Computed values

antiperovskite Rb3AuO (Pm-3m) was studied in r2SCAN+D3(BJ), where its computed widest gap near the Fermi level equals 0.241 eV and its computed gap between filled and empty levels equals 0.241 eV.